Computed values

| compound | symmetry | case | functional | remark | result | measured |
|---|---|---|---|---|---|---|
| AsSAt | P2₁/m, monoclinic | - | HSE03 | - | computed smallest direct gap 1.652 eV; hole mass (harmonic mean over directions) 0.544 m_e | - |
| Cu3Au-type TiPt₃ | - | - | DFT-HSE06 | doubtful: it includes the strain energy of another functional's geometry | formation energy -1.0 eV per atom | - |
| Al₅P₃As₂ | C2, monoclinic | - | MACE-MPA-0 (machine-learned potential) | - | volume 22 Å³ per atom | - |
| Zr₃SnH | Pm3̄m, cubic | - | BEEF-vdW | - | lowest optical phonon at the zone centre (negative if imaginary) 143.8 cm⁻¹ | - |
| BaRaPd₂O₆ | P3m1, trigonal | - | r2SCAN+D3(BJ) | without LO-TO splitting | highest zone-center phonon 604 cm⁻¹ | - |
| Ag₂CdZrO₄ | I4̄, tetragonal | - | DFT-HSE06 | without LO-TO splitting | highest zone-center phonon 712 cm⁻¹ | - |
| W₄TiC₅ | P6̄m2, hexagonal | - | r2SCAN-L | - | volume 11 Å³ per atom | - |
| Cd₄MgZnSe₅Te | Cm, monoclinic | (001) in-plane biaxial strain of -1% | N12 | - | energy relative to the unstrained cell 1.430 meV/atom; mean in-plane stress, positive in tension -0.677 GPa | - |
| K2SbO3F | I4mm | - | AM05 | - | hole mass (harmonic mean over directions) 1.296 m_e | - |
| MgCd₃SSe₃ | R3m, rhombohedral | (0001) in-plane biaxial strain of -1% | DFT-r2SCAN | - | volume 27 Å³ per atom | - |
| S | P3₂21, trigonal | - | RS-DDH | - | computed band gap 3.9 eV | S (native sulfur, Fddd): band gap 2.6 eV (approximate) |
| MgHfPt₄Zn₂ | P4/mmm, tetragonal | at the lattice parameters of MgHfRh₄Zn₂ | DFT-r2SCAN | - | density of states within about 0.2 eV of the Fermi level 0.474 states/eV per atom | - |
| Nb2SeS | Pmm2 | - | rev-vdW-DF2 | - | density of states within about 0.4 eV of the Fermi level 0.628 states/eV per atom; energy of mixing from NbS and NbSe in the P-6m2 structure -10.70 meV/atom | - |
| NaLaTe2 | R3m | - | PET-MAD-S 1.6 (machine-learned potential) | without LO-TO splitting | highest zone-center phonon 154 cm⁻¹ | - |
| WAgGa₂ | P4/mmm, tetragonal | - | DFT-r2SCAN | - | density of states within about 0.2 eV of the Fermi level 0.369 states/eV per atom; Drude plasma energy (mean over directions) 6.231 eV; Drude plasma energy (in the basal plane) 6.477 eV; Drude plasma energy (along c) 5.706 eV; resistivity times mean free path, ρλ (mean over directions) 10.22 10⁻¹⁶ Ω m²; resistivity times mean free path, ρλ (in the basal plane) 9.204 10⁻¹⁶ Ω m² | - |
| SrTaIr₂Al | I4̄m2, tetragonal | - | PBEsol+SOC | - | volume 20 Å³ per atom | - |
| CaZnAsH | R3̄m, rhombohedral | - | PET-MAD-S 1.6 (machine-learned potential) | - | shear modulus (Hill average) 43.42 GPa; Young's modulus (Hill average) 102.5 GPa; elastic constant C11 123.6 GPa; elastic constant C12 26.41 GPa; elastic constant C13 21.98 GPa; elastic constant C33 97.21 GPa | - |
| CdSiN2 | I-42d | at 8 GPa | DFT-HSE06 | - | computed band gap 3.3 eV | - |
| BiSbTe₂Br₂ | Pm, monoclinic | - | MACE-MPA-0+D3(BJ) (machine-learned potential) | - | formation energy -0.6 eV per atom | - |
| In₂NAs | R3m, rhombohedral | - | PBEsol+SOC | - | density of states within about 0.2 eV of the Fermi level 0.170 states/eV per atom; mean Fermi velocity 3.657 10⁵ m/s | - |
| In2AlGaSe4 | I-42m | on the lattice of In2AlGaTe4 | DFT-HSE06 | - | computed band gap 0.8 eV | - |
| YScB₄ | Pmmm, orthorhombic | 1/1 superlattice | DFT-HSE06 | - | computed band gap 0.0 eV | - |
| Mg₃BN₃ | P4/mmm, tetragonal | starting symmetry: Pmmm | rSCAN | - | computed band gap 0.7 eV | - |
| Ta₂Pd₃RhAl₂ | I4mm, tetragonal | - | DFT-PBEsol | - | formation energy -0.7 eV per atom | - |